D022 TaPd₃ (No. 139) (+3.6% [100] uniaxial strain) was studied in LDA, where its DOS near E_F (about ±0.2 eV) equals 0.369 states/eV per atom, its mean carrier speed at the Fermi energy equals 5.280 10⁵ m/s, its ΔE vs. the undeformed cell equals 10.77 meV/atom and its stress along the uniaxial loading direction (positive for tension) equals 6.626 GPa.
Cu₃O (No. 162) was studied in vdW-DF-C09, where its DOS near E_F (about ±0.2 eV) equals 0.231 states/eV per atom.
RhPdZnAl (P4mm) (at 6 GPa) was studied in optB88-vdW, where its DOS near E_F (about ±0.2 eV) equals 0.300 states/eV per atom and its mean carrier speed at the Fermi energy equals 6.018 10⁵ m/s.
Lu₄SnC₂Bi (No. 187) was studied in HSEsol, where its DOS near E_F (about ±0.2 eV) equals 0.267 states/eV per atom, its arithmetic mean of the Voigt and Reuss shear moduli equals 58.86 GPa, its isotropic Young's modulus in the Voigt–Reuss–Hill (VRH) scheme equals 146.4 GPa, its second-order elastic constant C11 equals 176.4 GPa, its second-order elastic constant C12 equals 55.56 GPa and its second-order elastic constant C13 equals 52.92 GPa.
PtCoZnGa (No. 216) was studied in AM05 (remark: not the ground state), where its DOS near E_F (about ±0.2 eV) equals 0.509 states/eV per atom, its mean carrier speed at the Fermi energy equals 4.106 10⁵ m/s, its spin polarization around the Fermi energy equals 34.33 % and its largest on-site spin moment equals 0.383 μ_B.
HfAgCu (No. 129) was studied in optB86b-vdW, where its DOS near E_F (about ±0.2 eV) equals 0.535 states/eV per atom.
Mg₂Ir₃Zn₃ (No. 38) was studied in vdW-DF2 (remark: doubtful: this method may have relaxed the cell to another structure than the given one), where its DOS near E_F (about ±0.2 eV) equals 0.508 states/eV per atom.
MoPt₂Ni (No. 123) was studied in r2SCAN, where its DOS near E_F (about ±0.2 eV) equals 1.014 states/eV per atom and its mean carrier speed at the Fermi energy equals 4.159 10⁵ m/s.
CuSnS₃ (No. 148) was studied in LDA, where its DOS near E_F (about ±0.2 eV) equals 0.688 states/eV per atom.
Within PBEsol, TiNiIn (No. 194) (keeping the TiPtIn lattice) is found to have a DOS near E_F (about ±0.2 eV) of 0.837 states/eV per atom, a largest on-site spin moment of 0.000 μ_B, an intraband plasma frequency ω_p (isotropic average) of 4.227 eV, an intraband plasma frequency ω_p (E ∥ ab) of 2.586 eV, an ω_p ∥ c of 6.342 eV and a direction-averaged ρλ of 10.48 10⁻¹⁶ Ω m².
Within rSCAN, SnSe (No. 156) (keeping the GeSe lattice) is found to have a DOS near E_F (about ±0.2 eV) of 0.111 states/eV per atom.
Within PBEsol, Au₂InAl₃ (No. 115) is found to have a DOS near E_F (about ±0.2 eV) of 0.288 states/eV per atom, an arithmetic mean of the Voigt and Reuss shear moduli of 29.65 GPa, an isotropic Young's modulus in the Voigt–Reuss–Hill (VRH) scheme of 81.29 GPa, a second-order elastic constant C11 of 139.0 GPa, a second-order elastic constant C12 of 83.68 GPa and a second-order elastic constant C13 of 91.74 GPa.
Pt₅Tl (No. 65) was studied in r2SCAN, where its DOS near E_F (about ±0.2 eV) equals 0.928 states/eV per atom.
Within PBEsol, Pt7Mg (Fm-3m) (remark: doubtful) is found to have a DOS near E_F (about ±0.2 eV) of 1.014 states/eV per atom.
Within r2SCAN, ZrRuFePb (F-43m) is found to have a DOS near E_F (about ±0.2 eV) of 0.200 states/eV per atom and a mean carrier speed at the Fermi energy of 1.665 10⁵ m/s.
Within PBEsol+SOC, Pb₂Fe₂OS₂F₂ (No. 139) (under biaxial strain of -3% in the (001) plane) is found to have a DOS near E_F (about ±0.2 eV) of 0.501 states/eV per atom, a largest on-site spin moment of 3.121 μ_B and a largest single-atom μ_orb (magnitude) of 0.048 μ_B.
ReIr₅ (No. 65) (under biaxial strain of +1.5% in the (001) plane) was studied in LDA, where its DOS near E_F (about ±0.2 eV) equals 0.798 states/eV per atom, its ΔE vs. the undeformed cell equals 12.26 meV/atom and its average in-plane stress (tensile positive) equals 9.218 GPa.
TaV₄CN₄ (No. 156) was studied in PBEsol, where its DOS near E_F (about ±0.2 eV) equals 0.424 states/eV per atom, its arithmetic mean of the Voigt and Reuss shear moduli equals 236.8 GPa, its isotropic Young's modulus in the Voigt–Reuss–Hill (VRH) scheme equals 577.2 GPa, its second-order elastic constant C11 equals 612.7 GPa, its second-order elastic constant C12 equals 209.3 GPa and its second-order elastic constant C13 equals 140.6 GPa.
KCu₄P₃ (No. 166) was studied in MVS, where its DOS near E_F (about ±0.2 eV) equals 0.443 states/eV per atom.
Within r²SCAN+rVV10, MgTaF₆ (No. 225) is found to have a DOS near E_F (about ±0.2 eV) of 1.678 states/eV per atom.
MgLa₂ (No. 63) was studied in N12-SX, where its DOS near E_F (about ±0.2 eV) equals 0.932 states/eV per atom.
Within HSEsol, Pb4CGe3 (P-4m2) (+1.5% biaxial strain in the (001) plane) is found to have a DOS near E_F (about ±0.2 eV) of 0.218 states/eV per atom, a ΔE vs. the undeformed cell of 3.078 meV/atom and an average in-plane stress (tensile positive) of 1.100 GPa.
Within HSE06, Co₂Ni₃Ag (No. 123) (under biaxial strain of +0.75% in the (001) plane) is found to have a DOS near E_F (about ±0.2 eV) of 0.304 states/eV per atom, a spin polarization around the Fermi energy of -24.83 %, a largest on-site spin moment of 2.012 μ_B and an average in-plane stress (tensile positive) of -1.548 GPa.
Within r2SCAN, Y₂GaAl (No. 225) is found to have a DOS near E_F (about ±0.2 eV) of 0.388 states/eV per atom and a mean carrier speed at the Fermi energy of 5.072 10⁵ m/s.